Computed values

Calculations on W replacing Mo in orthorhombic Zn$_{2}$MoHf$_{2}$ [Cmmm] (substitution level 1/7) with rev-vdW-DF2 (remark: doubtful: it includes the strain energy of another functional's geometry) yield a ΔE$_{sub}$ of 0.42 eV.
Calculations on vanadium replacing W in monoclinic MoWSTe$_{3}$ [Cm] (substitution level 1/4) with HSE06 yield a calculated ε(lowest unoccupied) − ε(highest occupied) of 0.133 eV.
Calculations on the (110) facet of tetragonal GeTe$_{2}$ [I$\bar{4}$2d] (film 12.4 angstroms in thickness) with PBEsol yield a surface formation energy of 0.37 J m⁻².
Calculations on a neutral Ti-site vacancy (site 3 of 4) in rhombohedral NiPt$_{3}$Ti$_{4}$Ge$_{4}$ [R3m] (pure-element reservoirs, 36-atom supercell) with HSE06 yield a defect formation enthalpy ΔH$_{f}$ of 4.80 eV.